Computed values

According to r2SCAN+D4, a two-dimensional crystal of monoclinic InSe (3-layer-thick film) has a cleaving energy of 0.4 J/m^2.